formula, case, theory, remark, harmonic wavenumber [cm-1]
amorphous SiO2 with 4.1 OH per nm², "band of the Si-O stretch of OH bonded to Si (the lower in wavenumber of 2 such; one mode per cell) at the reacting site after the step O-H* + SiMe3(NC4H8) → O-SiMe2(NC4H8)* + CH4, 1.5 nm² cell", r²SCAN+rVV10, "such values missed their lab check in r2SCAN+rVV10; one small patch, and a learned potential made the glass; the product may have lower forms", 933